crystal & symmetry & case & theory & remark & result \\
\hline
CH3CH on Hf/N-terminated HfN(100) & - & - & rev-vdW-DF2 & - & shortest interfacial C–Hf bond, adsorbate C to surface Hf 2.33 angstrom; intramolecular C–H bond length of the adsorbed species 1.11 angstrom; C–C bond distance in the adsorbate 1.53 angstrom \\
cleavage of the Si–Si bond in the Si cluster model Si(SiH3)F2-SiH3 by aqueous HF2⁻ & - & with 4 extra explicit water molecules and 1 M etchant, via an associative route other than the lowest route identified & ωB97M-V/C-PCM//B3LYP-D4 & this method missed its lab check; rough, as a constrained structure stands in for a saddle & activation free energy at 25 °C (largest rise from the reactants or any earlier minimum) 56.1 kJ/mol \\
dissociation of adsorbed Al(acac)(CH3)2 into adsorbed Al(acac)(CH3) and CH3 on Ru(10-11) & - & acac: acetylacetonate & optB88-vdW//rev-vdW-DF2 & this method puts whole depositions too far uphill & energy of reaction with all species adsorbed separately -0.57 eV \\
reaction Ni(tmeda)Cl2* → Ni(tmeda)Cl* + Cl* on Ni/Si-terminated NiSi(111) precovered with 2.6 H per nm² & - & 1.54 nm² cell, tmeda: tetramethylethylenediamine & rev-vdW-DF2 & this method missed its lab check on clean surfaces' barriers; an adsorbed state may be short-lived & activation barrier relative to the adsorbed reactant 0.16 eV \\
2-atom cobalt nucleus on the clean monoclinic WO3(001) surface & - & adsorbed without reacting with the surface & rev-vdW-DF2 & the same calculation in r2SCAN+rVV10 missed its lab check; an atom lies within the surface & energy difference between heaped or upright and flat-lying structures (former minus latter) -0.12 eV \\
m-HfO2 & - & tungsten-on-hafnium substitution next to a barium-on-hafnium substitution, charge 0, atom: W with 7 O at 1.84 to 2.32 Å, part of the defect & r²SCAN ΔSCF & such values missed their lab check, which had only other elements & W 4f binding energy minus that of tungsten substituting for hafnium in charge state +2 -0.71 eV; initial-state component of the W 4f XPS chemical shift, referenced to tungsten substituting for hafnium in the +2 charge state -0.78 eV; core-hole screening contribution to the W 4f binding-energy shift with respect to substitutional W_Hf with charge +2 0.07 eV \\
wurtzite GaN & - & gold-on-gallium substitution, charge 0, spin 1, about Cs symmetry, nucleus: Ga with 4 N at 1.94 to 1.95 Å, 3.24 Å from the atom with the most spin, mean of 2 alike & r²SCAN on HSE06 geometries & the ground state is unsure & ⁶⁹Ga nuclear quadrupole coupling eQV_zz/h 6.80 MHz; spin density integrated over the atom's Voronoi cell -0.001 electrons \\
α-quartz SiO2 & No. 154 & vacant silicon site next to a germanium-on-silicon substitution, lowest formation energy configuration for each q & DFT (r2SCAN) & depends on the cell's size; not checked against measurements & (0/-1) thermodynamic transition level above the valence band edge 2.46 eV; dε(0/-1)/dP, referenced to the VBM -185 meV/GPa; linear pressure coefficient of E_CBM − ε(0/-1) 278 meV/GPa \\
fivefold site of GaF3(01-12) & - & top Ga atom (originally bonded to 5 F) carrying 1 NH2 (the surface has 1 F fewer), simulation cell with a 2.01 nm² cross-section parallel to the surface & r²SCAN+rVV10 & - & Bader charge of the Ga atom 2.10 e; total net charge on the ligands (Bader) -0.41 e; outward shift of the Ga atom 0.07 angstrom; minimum Ga-surface bond length 1.84 angstrom; number of bonds still linking the Ga atom to the surface 4 \\
HfF4(100) with one added HfF4 unit & - & reaction HfH3* + F* + SiH4(g) → HfH4* + SiH3F(g) at the added Hf atom (originally bonded to 6 F), simulation cell with a 1.52 nm² cross-section parallel to the surface & r²SCAN+rVV10 & not checked against measurements & ΔE_rxn for the ligand-uptake step 0.39 eV \\
aqueous cleavage of the Si-O bond of Si(OH)2F-OH by F⁻ with NH4⁺ & - & reactants plus 3 explicit H2O, preformed etchant complex conc. 1 M, associative mechanism & B3LYP-D4/C-PCM & this method missed its lab check & free-energy increase ΔG at 25 °C between the two states identified by ωB97M-V as setting the barrier 45.6 kJ/mol \\
Ge at the Ru/TiN coincidence phase boundary, (0001) plane of Ru against the Ti-terminated (111) plane of TiN & - & solute replacing Ru, d = 1.2 Å from the interface plane, solute density 1/1.01 nm⁻², coincidence cell 16:13, twist 13.9°, ε(TiN) = 0.3%, 0.3% & DFT (r2SCAN) & not checked against measurements; an idealized interface, with no sites tried inside the TiN & segregation energy ΔE_seg from a bulk Ru substitutional site (negative if bound) -0.68 eV \\